First-principles data

Compound & System & Method & Remark & Result \\
\hline
SiH3Cl* dissociation to SiH3* + Cl* on the (110) face of Si-terminated Mo3Si carrying 3.7 N(CH3)2 per nm² & supercell area of 1.35 nm² & rev-vdW-DF2 & this method missed its lab check on clean surfaces' barriers; the layer rearranges into a higher form than its reference, and a lower one may exist; the search may have missed a lower arrangement of the layer & activation energy of the reverse reaction from the separately adsorbed products 0.16 eV; transition-state energy referenced to the vapor-phase reactant -0.83 eV; transition-state destabilization relative to the clean surface, both energies referenced to the gas (positive = less stable) 0.53 eV \\
non-crystalline In-Zn oxide of metal composition In:Zn = 2:1 & hydroxyl's O at interstitial H (charge +1) & LAK on r2SCAN geometries & such values missed their lab check; a learned potential made the glass; some sites aren't minima in HSE06; some sites include a lasting rearrangement of the glass & mean magnitude of the nuclear quadrupole coupling constant C_Q of ¹⁷O over the 10 sites bonded to 3 In 5.73 MHz; absolute value of C_Q(¹⁷O), averaged over the 3 sites with 1 In + 1 Zn coordination 6.16 MHz; absolute value of C_Q(¹⁷O), averaged over the 4 sites with 1 In + 2 Zn coordination 5.31 MHz \\